Simulation summary

formula, symmetry, case, method, volume [Å3/atom]
AgCoSc₂, P4/mmm, under 6 GPa, MACE-MPA-0 (machine-learned potential), 16.7
AlNSc₃, Pm-3m, -, r²SCAN, 17.2
ordered Mg₀.₂₅Zn₀.₇₅Se, Amm2, -, r²SCAN, 24.8
Al₇AuLa₂, P4mm, -, HSE06, 21.0
Ca₂Ga₄Sr, Immm, -, r²SCAN, 26.1
Cu₂GeHgS₂Te₂, Fmm2, biaxially strained by -0.8% in the (010) plane, r2SCAN+SOC, 23.8
GeInN₂Ti₄, P-6m2, -, LDA, 12.9
B₂Ni₂Zr, I4/mmm, -, MACE-MPA-0 (machine-learned potential), 10.5